[DD-RSH-CAM] post-perovskite MgGeO3 [#63], Cu-on-Ge substitution (Cu_Ge), 1 out of 6: cell spin magnetic moment = 3 μB, highest spin magnetic moment among all atomic sites = 1.286 μB
[r2SCAN+D3(BJ)-ATM] CdZn5SSe5 [#8], neutral Zn-site vacancy (V_Zn) (site 5 of 5), supercell of 36 atoms (remark: doubtful: the moment doesn't fit the electron count, so bands are partly filled on this k-mesh): cell spin magnetic moment = 1 μB, highest spin magnetic moment among all atomic sites = 0.171 μB
[r2SCAN+rVV10] Rb5SrK2Zn4Ge4 [#1], near configuration (remark: doubtful): cell spin magnetic moment = 0.000 μB
[optB88-vdW] VTaO4 [#13], neutral vanadium-site vacancy (v_V), supercell of 24 atoms: cell spin magnetic moment = 3 μB, highest spin magnetic moment among all atomic sites = 1.120 μB
[DFT (LDA)] Cd3ZnS2Te2 [#156], neutral Cd-site vacancy (V_Cd) (site 3 of 3), supercell of 32 atoms: cell spin magnetic moment = 0.000 μB, highest spin magnetic moment among all atomic sites = 0.000 μB
[r2SCAN+rVV10] α-PbO2-type GeO2, Li-on-Ge substitution (Li_Ge), 1 out of 8: cell spin magnetic moment = 3 μB, highest spin magnetic moment among all atomic sites = 0.556 μB
[SCAN+rVV10] SrH2S2 [#164], neutral Sr-site vacancy (V_Sr), supercell of 45 atoms: cell spin magnetic moment = 2 μB, highest spin magnetic moment among all atomic sites = 0.215 μB
[HSE06+D3(BJ)] Sn2PtS3Se3 [#156], Sb-on-Sn substitution (Sb_Sn) (site 2 of 2), 1 out of 8 (remark: doubtful): cell spin magnetic moment = 0.500 μB, highest spin magnetic moment among all atomic sites = 0.100 μB